With DD-r2SCAN, we obtain for Al on Si's site next to a vacancy of C in 4H-SiC (P63mc) (on the hexagonal site of C and the quasi-cubic site of Si, net spin 0 μB at charge +1 and 1 μB at charge 0, in a metastable form at charge +1) (remark: such values missed their lab check) a relaxation energy in charge state +1, from the equilibrium geometry of charge state 0 of 0.49 eV, a Huang–Rhys S of the final charge state +1 after a vertical transition at the geometry of charge state 0 of 9.9, a ħω_eff, charge state q = +1, along the +1/0 configuration coordinate of 44 meV, a relaxation energy in charge state 0, from the equilibrium geometry of charge state +1 of 0.44 eV, a Huang–Rhys S of the final charge state 0 after a vertical transition at the geometry of charge state +1 of 9.1 and a ħω_eff, charge state q = 0, along the +1/0 configuration coordinate of 42 meV.
With HSE06 hybrid DFT, we obtain for a vacant gallium site neighboring arsenic-site silicon in gallium(III) arsenide (GaAs) (net spin 0 μB at charge -2 and 1 μB at charge -3) (remark: the pair isn't bound at some charges; such values missed their lab check) a relaxation energy in charge state -2, from the equilibrium geometry of charge state -3 of 0.15 eV, a Huang–Rhys S of the final charge state -2 after a vertical transition at the geometry of charge state -3 of 9.2, a ħω_eff, charge state q = -2, along the -2/-3 configuration coordinate of 15 meV, a relaxation energy in charge state -3, from the equilibrium geometry of charge state -2 of 0.16 eV, a Huang–Rhys S of the final charge state -3 after a vertical transition at the geometry of charge state -2 of 10 and a ħω_eff, charge state q = -3, along the -2/-3 configuration coordinate of 15 meV.
Calculations on aluminum-site molybdenum in sapphire (aluminum oxide) (net spin 0 μB at charge +3 and 1 μB at charge +2) with HISS (remark: such values missed their lab check) yield a relaxation energy in charge state +3, from the equilibrium geometry of charge state +2 of 1.29 eV, a Huang–Rhys S of the final charge state +3 after a vertical transition at the geometry of charge state +2 of 16, a ħω_eff, charge state q = +3, along the +3/+2 configuration coordinate of 70 meV, a relaxation energy in charge state +2, from the equilibrium geometry of charge state +3 of 1.34 eV, a Huang–Rhys S of the final charge state +2 after a vertical transition at the geometry of charge state +3 of 17 and a ħω_eff, charge state q = +2, along the +3/+2 configuration coordinate of 70 meV.
Calculations on an interstitial hydrogen atom neighboring hafnium-site barium in m-hafnia (net spin 1 μB at charge 0 and 0 μB at charge -1, in a metastable form at charge -1) with DD-r2SCAN (remark: one charge is never the lowest (negative U); such values missed their lab check) yield a relaxation energy in charge state 0, from the equilibrium geometry of charge state -1 of 1.31 eV, a Huang–Rhys S of the final charge state 0 after a vertical transition at the geometry of charge state -1 of 56, a ħω_eff, charge state q = 0, along the 0/-1 configuration coordinate of 20 meV, a relaxation energy in charge state -1, from the equilibrium geometry of charge state 0 of 1.71 eV, a Huang–Rhys S of the final charge state -1 after a vertical transition at the geometry of charge state 0 of 70 and a ħω_eff, charge state q = -1, along the 0/-1 configuration coordinate of 21 meV.
Calculations on an interstitial boron atom in diamond (carbon) (net spin 0 μB at charge +1 and 1 μB at charge 0, in a metastable form at charge +1) with DD-r2SCAN (remark: such values missed their lab check) yield a relaxation energy in charge state +1, from the equilibrium geometry of charge state 0 of 0.13 eV, a Huang–Rhys S of the final charge state +1 after a vertical transition at the geometry of charge state 0 of 1.4, a ħω_eff, charge state q = +1, along the +1/0 configuration coordinate of 88 meV, a relaxation energy in charge state 0, from the equilibrium geometry of charge state +1 of 0.13 eV, a Huang–Rhys S of the final charge state 0 after a vertical transition at the geometry of charge state +1 of 1.4 and a ħω_eff, charge state q = 0, along the +1/0 configuration coordinate of 87 meV.
With HSE06 hybrid DFT, we obtain for gallium-site osmium in gallium(III) phosphide (GaP) (net spin 1 μB at charge 0 and 2 μB at charge -1) (remark: the spin is unsure; such values missed their lab check) a relaxation energy in charge state 0, from the equilibrium geometry of charge state -1 of 0.18 eV, a Huang–Rhys S of the final charge state 0 after a vertical transition at the geometry of charge state -1 of 9.9, a ħω_eff, charge state q = 0, along the 0/-1 configuration coordinate of 17 meV, a relaxation energy in charge state -1, from the equilibrium geometry of charge state 0 of 0.17 eV, a Huang–Rhys S of the final charge state -1 after a vertical transition at the geometry of charge state 0 of 9.5 and a ħω_eff, charge state q = -1, along the 0/-1 configuration coordinate of 17 meV.
With DD-r2SCAN, we obtain for titanium-site aluminum in tetragonal STO (net spin 2 μB at charge +1 and 1 μB at charge 0) (remark: one charge is never the lowest (negative U); depends on the cell's size; may include a distortion of the host itself; from an extrapolated curve; such values missed their lab check) a relaxation energy in charge state +1, from the equilibrium geometry of charge state 0 of 1.06 eV and a Huang–Rhys S of the final charge state +1 after a vertical transition at the geometry of charge state 0 of 23.
With r2SCAN meta-GGA, we obtain for Pb on Zn's site in zinc-blende ZnS (F-43m) (net spin 1 μB at charge +1 and 0 μB at charge 0) (remark: such values missed their lab check) a relaxation energy in charge state +1, from the equilibrium geometry of charge state 0 of 0.35 eV, a Huang–Rhys S of the final charge state +1 after a vertical transition at the geometry of charge state 0 of 11, a ħω_eff, charge state q = +1, along the +1/0 configuration coordinate of 29 meV, a relaxation energy in charge state 0, from the equilibrium geometry of charge state +1 of 0.40 eV, a Huang–Rhys S of the final charge state 0 after a vertical transition at the geometry of charge state +1 of 12 and a ħω_eff, charge state q = 0, along the +1/0 configuration coordinate of 30 meV.
Calculations on O on F's site in CaF2 (Fm-3m) (net spin 1 μB at charge +2 and 0 μB at charge +1) with r2SCAN meta-GGA (remark: one charge would lose its carrier to a band; from an extrapolated curve; such values missed their lab check) yield a relaxation energy in charge state +2, from the equilibrium geometry of charge state +1 of 2.04 eV and a Huang–Rhys S of the final charge state +2 after a vertical transition at the geometry of charge state +1 of 64.
With HISS, we obtain for titanium-site molybdenum in rutile titania (net spin 1 μB at charge +1 and 2 μB at charge 0) (remark: depends on the cell's size; such values missed their lab check) a relaxation energy in charge state +1, from the equilibrium geometry of charge state 0 of 1.03 eV, a Huang–Rhys S of the final charge state +1 after a vertical transition at the geometry of charge state 0 of 23, a ħω_eff, charge state q = +1, along the +1/0 configuration coordinate of 38 meV, a relaxation energy in charge state 0, from the equilibrium geometry of charge state +1 of 1.08 eV, a Huang–Rhys S of the final charge state 0 after a vertical transition at the geometry of charge state +1 of 26 and a ħω_eff, charge state q = 0, along the +1/0 configuration coordinate of 35 meV.
With HISS, we obtain for boron-site zinc in cubic boron nitride (net spin 1 μB at charge 0 and 0 μB at charge -1) (remark: such values missed their lab check) a relaxation energy in charge state 0, from the equilibrium geometry of charge state -1 of 0.44 eV, a Huang–Rhys S of the final charge state 0 after a vertical transition at the geometry of charge state -1 of 4.3, a ħω_eff, charge state q = 0, along the 0/-1 configuration coordinate of 87 meV, a relaxation energy in charge state -1, from the equilibrium geometry of charge state 0 of 0.52 eV, a Huang–Rhys S of the final charge state -1 after a vertical transition at the geometry of charge state 0 of 4.6 and a ħω_eff, charge state q = -1, along the 0/-1 configuration coordinate of 98 meV.
Calculations on an oxygen interstitial in A-type lanthana (net spin 1 μB at charge -1 and 0 μB at charge -2) with r2SCAN meta-GGA (remark: one charge is never the lowest (negative U); from an extrapolated curve; such values missed their lab check) yield a relaxation energy in charge state -1, from the equilibrium geometry of charge state -2 of 0.94 eV and a Huang–Rhys S of the final charge state -1 after a vertical transition at the geometry of charge state -2 of 35.
Calculations on Zn on In's site next to a vacancy of In in bixbyite In2O3 (Ia-3) (on the In site with 6 O neighbours at a mean 2.18 Å and the In site with 6 O neighbours at a mean 2.19 Å, net spin 0 μB at charge -2 and 1 μB at charge -3, in a metastable form at charge -2) with DD-r2SCAN (remark: one charge is never the lowest (negative U); a lower electronic state was found; the pair isn't bound at some charges; such values missed their lab check) yield a relaxation energy in charge state -2, from the equilibrium geometry of charge state -3 of 2.79 eV.
Calculations on silicon-site carbon neighboring silicon-site aluminum in beta-silicon nitride (net spin 1 μB at charge 0 and 0 μB at charge -1, in a metastable form at charge 0) with HSE06 hybrid DFT (remark: from an extrapolated curve; such values missed their lab check) yield a relaxation energy in charge state 0, from the equilibrium geometry of charge state -1 of 0.74 eV and a Huang–Rhys S of the final charge state 0 after a vertical transition at the geometry of charge state -1 of 10.
Calculations on Li on Zn's site next to interstitial F in InGaZnO4 (P2/m) (with its cations ordered, net spin 2 μB at charge 0 and 1 μB at charge -1) with HSE06 hybrid DFT (remark: the same atoms are lower as another defect; from an extrapolated curve; such values missed their lab check) yield a relaxation energy in charge state 0, from the equilibrium geometry of charge state -1 of 1.16 eV and a Huang–Rhys S of the final charge state 0 after a vertical transition at the geometry of charge state -1 of 40.
With DD-r2SCAN, we obtain for magnesium-site rhenium in magnesia (MgO) (net spin 2 μB at charge +3 and 3 μB at charge +2) (remark: such values missed their lab check) a relaxation energy in charge state +3, from the equilibrium geometry of charge state +2 of 1.26 eV, a Huang–Rhys S of the final charge state +3 after a vertical transition at the geometry of charge state +2 of 15, a ħω_eff, charge state q = +3, along the +3/+2 configuration coordinate of 81 meV, a relaxation energy in charge state +2, from the equilibrium geometry of charge state +3 of 1.29 eV, a Huang–Rhys S of the final charge state +2 after a vertical transition at the geometry of charge state +3 of 16 and a ħω_eff, charge state q = +2, along the +3/+2 configuration coordinate of 78 meV.
Calculations on Rh on In's site in zinc-blende InAs (F-43m) with DD-RSH-CAM (remark: a lower state may be missing; unreliable, as a larger cell changes the relaxation energy greatly; this method missed its lab check on levels) yield a Franck–Condon shift for hole capture at charge 0 of 0.26 eV.
Calculations on a vacant oxygen site neighboring oxygen-site carbon in monoclinic gallium(III) oxide (on the O site with 4 Ga neighbours at a mean 2.01 Å and the O site with 3 Ga neighbours at a mean 1.87 Å, net spin 1 μB at charge -1 and 0 μB at charge -2, in a metastable form at charge -1) with HSE06 hybrid DFT (remark: one charge is never the lowest (negative U); such values missed their lab check) yield a relaxation energy in charge state -1, from the equilibrium geometry of charge state -2 of 1.07 eV, a Huang–Rhys S of the final charge state -1 after a vertical transition at the geometry of charge state -2 of 27, a ħω_eff, charge state q = -1, along the -1/-2 configuration coordinate of 33 meV, a relaxation energy in charge state -2, from the equilibrium geometry of charge state -1 of 1.20 eV, a Huang–Rhys S of the final charge state -2 after a vertical transition at the geometry of charge state -1 of 26 and a ħω_eff, charge state q = -2, along the -1/-2 configuration coordinate of 40 meV.
Calculations on interstitial H in ZrSiO4 (I41/amd) (net spin 1 μB at charge 0 and 0 μB at charge -1, in a metastable form at charge 0) with r2SCAN meta-GGA (remark: one charge is never the lowest (negative U); such values missed their lab check) yield a relaxation energy in charge state 0, from the equilibrium geometry of charge state -1 of 1.75 eV and a relaxation energy in charge state -1, from the equilibrium geometry of charge state 0 of 2.23 eV.
Calculations on oxygen-site selenium in baddeleyite (zirconium dioxide) (on the O site with 4 Zr neighbours at a mean 2.21 Å, net spin 0 μB at charge +6 and 1 μB at charge +5, in a metastable form at charge +6) with r2SCAN meta-GGA (remark: it has rearranged away from the named sites; one charge is never the lowest (negative U); an unsure charge correction; from an extrapolated curve; such values missed their lab check) yield a relaxation energy in charge state +6, from the equilibrium geometry of charge state +5 of 1.66 eV.
Calculations on germanium-site yttrium in alpha-quartz germania (P3121) (net spin 2 μB at charge +1 and 1 μB at charge 0) with DD-r2SCAN (remark: it has rearranged away from the named sites; the same atoms are lower as another defect; the spin is unsure; such values missed their lab check) yield a relaxation energy in charge state +1, from the equilibrium geometry of charge state 0 of 1.57 eV and a relaxation energy in charge state 0, from the equilibrium geometry of charge state +1 of 1.99 eV.
With HISS, we obtain for Sb on Hf's site in HfZrO4 (Pc) (net spin 1 μB at charge -2 and 0 μB at charge -3, in a metastable form at charge -2) (remark: one charge is never the lowest (negative U); the same atoms are lower as another defect; such values missed their lab check) a relaxation energy in charge state -2, from the equilibrium geometry of charge state -3 of 1.04 eV, a Huang–Rhys S of the final charge state -2 after a vertical transition at the geometry of charge state -3 of 45, a ħω_eff, charge state q = -2, along the -2/-3 configuration coordinate of 18 meV, a relaxation energy in charge state -3, from the equilibrium geometry of charge state -2 of 1.35 eV, a Huang–Rhys S of the final charge state -3 after a vertical transition at the geometry of charge state -2 of 52 and a ħω_eff, charge state q = -3, along the -2/-3 configuration coordinate of 22 meV.
Calculations on an arsenic-on-gallium antisite in CuAu-type GaInAs2 (net spin 1 μB at charge +1 and 0 μB at charge 0) with HSE06 hybrid DFT (remark: such values missed their lab check) yield a relaxation energy in charge state +1, from the equilibrium geometry of charge state 0 of 0.13 eV, a Huang–Rhys S of the final charge state +1 after a vertical transition at the geometry of charge state 0 of 8.4, a ħω_eff, charge state q = +1, along the +1/0 configuration coordinate of 14 meV, a relaxation energy in charge state 0, from the equilibrium geometry of charge state +1 of 0.12 eV, a Huang–Rhys S of the final charge state 0 after a vertical transition at the geometry of charge state +1 of 8.2 and a ħω_eff, charge state q = 0, along the +1/0 configuration coordinate of 14 meV.
With HISS, we obtain for indium-site sodium in indium(III) phosphide (InP) (net spin 0 μB at charge 0 and 1 μB at charge -1) (remark: the spin is unsure; such values missed their lab check) a relaxation energy in charge state -1, from the equilibrium geometry of charge state 0 of 1.81 eV.